pristine copper (111) substrate, C atom (bonded to 3 H and O) of intact adsorbed SiMe3(OMe), surface concentration Γ = 1.14 nm⁻²; r²SCAN+rVV10; shortest C–H bond length 1.09 angstrom; longest C–H bond length 1.10 angstrom; length of the C–O bond 1.43 angstrom; z coordinate relative to the highest non-hydrogen atom of the slab without adsorbate 2.9 angstrom